First-principles data

With LDA, we obtain for B4N3P (Pm) an effective mass of electrons of 0.43 m_0.
With r²SCAN, we obtain for ScCuO2 (C2/m) an a-axis lattice constant of 5.584 Å, a b-axis lattice constant of 3.224 Å, a c of 5.995 Å, a calculated density of 4.547 g/cc, a mean NN distance of 1.902 Å and an average distance d_avg from Sc to the 6 nearest atoms of 2.123 Å.